First-principles data

An O atom (neighbours Ga at 1.87 Å (which has 4 O), Zn at 1.90 Å (4 O), Zn at 1.91 Å (4 O)) in a-InGaZnO4 at a low density of 5.24 g/cm³ (defect-free, quenched sample 4, 1 eV broadening, energy scale calibrated to ZnO's measured peak) was studied in r²SCAN with a full core hole (remark: not checked against measurements; a learned potential made the glass), where its peak cross-section of the O K-edge absorption (1st of 3 peaks) equals 1.03 Mb, its peak cross-section of the O K-edge absorption (2nd of 3 peaks) equals 0.95 Mb and its peak cross-section of the O K-edge absorption (3rd of 3 peaks) equals 0.48 Mb.
A C atom (bonded to N and 2 C) of intact adsorbed aniline on hydroxylated wurtzite ZnO(0001) surface with 5.6 OH per nm² in bridge sites (coverage 0.92 per nm²) was studied in r²SCAN on r²SCAN+rVV10 geometries (remark: the slab has an unscreened polarization field; a bond of the surface opens), where its Bader charge of C (ground state) equals 0.35 e, its Bader charge of C (with the core hole, counting its charge) equals -0.83 e and its adsorbate's gain of Bader electrons with the core hole (which overstates the charge transfer) equals 0.21.
Within HSE06 ΔSCF on r²SCAN+rVV10 geometries, a C atom (in CH3; bonded to 3 H, and to Si of the surface) of reacted GaMe3 (split into C2H6Ga (on Ge) and CH3 (on Si)) on Si0.5Ge0.5(100)-(2×1):H with one H per dimer atom (coverage 0.82 per nm²) (remark: not checked against measurements; one random arrangement of the alloy; other products may be lower) is found to have a core-level C 1s binding-energy shift (relative to C bonded to 3 H and Ga in gaseous GaMe3) of -0.52 eV.
the acid dissociation [Ir(OH)5(H2O)]⁻ ⇌ [Ir(OH)6]²⁻ + H⁺ in aqueous solution was studied in PBE0-D3(BJ)/SMD//B3LYP-D4 with no outer waters and a literature proton hydration energy (remark: the same calculation in ωB97M-V/SMD missed its lab check; the method's mean absolute error on like measurements is 4.1 log units), where its pKa at 25 °C equals 12.9.